Simulation summary

ωB97X-D3(BJ) gives the transition state of the gas-phase protolysis WO2Cl2 + CH3OH → WO2(CH3O)Cl + HCl (singlet path) a H-Cl distance (forming bond) of 1.45 Å and a H-Cl Mayer bond order (forming bond) of 0.65.